First-principles data

Crystal; Space group; System; Functional; Remark; Result
MgPtIn; F-43m; (110) surface, 6.7 Å film; PET-OMat-S (machine-learned potential); -; surface energy 0.79 J/m²
CdPb5Se3Te3; No. 156; neutral selenium on the tellurium site (site 1 of 3), 36-site supercell; HSE06 hybrid DFT; -; "calculated maximum gap around the Fermi energy 0.988 eV; calculated energy gap between occupied and unoccupied states 0.988 eV"
Ni2Co2Ir4Al3Sc5; No. 6; -; GGA-PBEsol; -; "N(E) within ~0.4 eV of E_F 0.507 states/eV per atom; spin polarization near the Fermi level 3.29 %; maximum local spin moment 0.414 μ_B; energy relative to the composition-weighted average of Sc4Ir2CoNi and Al4Ir2CoNi in their R-3m forms 6.089 meV/atom"
MgCaS2; -; slab cut parallel to the (001) plane, film thickness ~8 Å, plane indexed on the ordered lattice, Mn replacing the outermost Mg atoms; GGA-PBEsol; -; total magnetic moment per atom 0.83 μB/atom
RbLi2SbBr6; R-3; Sn substituting for Sb, 1 in 4; r2SCAN+rVV10; -; "total spin magnetic moment of the cell 1 μ_B; maximum local spin moment 0.275 μ_B"
Ca2SnO4; Pbam; Mn substituting for Ca, 1 in 8; r2SCAN meta-GGA; -; substitution energy E_sub 3.11 eV
Ni2Co3Si5; No. 123; -; mBEEF; doubtful: it includes the strain energy of another functional's geometry; E_f -0.32 eV/atom
GaFeSc4; No. 15; -; r2SCAN meta-GGA; -; mean atomic volume 20.5 Å3/atom